Mn2CoGe [P4/mmm], -3% biaxial strain in the (001) plane by GGA-PBEsol -> calculated band gap 0.0 eV
Ag4Cl2IBr [Ama2] by GGA-PBEsol -> calculated band gap 0.8 eV